Crystal, Case, Method, Remark, ¹⁷O quadrupole coupling constant (C_Q) [MHz]
am-InGaZnO₄, "O atom (bonded to 3 In and 1 Zn; 2.67 Å from the defect) at interstitial H (charge +1; as a hydroxyl; nearest metals Zn at 2.2 Å, In at 2.5 Å, In at 2.6 Å, Ga at 2.6 Å and In at 2.7 Å)", HSE06 on r2SCAN geometries, such values missed their lab check; a learned potential made the glass, 2.49